Nb4Zr2C3As3 (C2/c) by r²SCAN => ΔHf -0.90 eV atom⁻¹
RbGe2Br5 (Cmcm) by r²SCAN+rVV10 => ΔHf -0.93 eV atom⁻¹
TlBrF2 (C2/m) by r²SCAN+rVV10 => ΔHf -1.51 eV atom⁻¹
BeRb2Se2 (Ibam) by r²SCAN+rVV10 => ΔHf -1.23 eV atom⁻¹
AgI2Cl4 (Imm2) by r²SCAN+rVV10 => ΔHf -0.33 eV atom⁻¹
TlNa3Cs2O4 (P2_1/c) by r²SCAN => ΔHf -1.31 eV atom⁻¹
CaNiRh (Imma) by r²SCAN => ΔHf -0.33 eV atom⁻¹
Ga3Cu4La2Si (P-4m2) by r²SCAN => ΔHf -0.48 eV atom⁻¹